[GW (G0W0 from r²SCAN)] C7H8N4S (space group P21), at 1 GPa: computed energy gap = 4.6 eV
[GLLB-SC] Cu2ZnSiSe4 (space group Pmn21), -1% biaxial strain in the (010) plane: computed energy gap = 1.7 eV; vs lab value: unstrained Cu2ZnSiSe4 (wurtz-stannite, Pmn21): band gap 2.2 eV (300 K, indirect)
[ωB97X] ordered Rb0.5K0.5HSO3 (space group P1): computed energy gap = 11.5 eV
[HSE06+D3(BJ)] PdPt2Se6 (space group P-31m), applied [11-20]–[1-100] shear of +2.25%: computed energy gap = 0.0 eV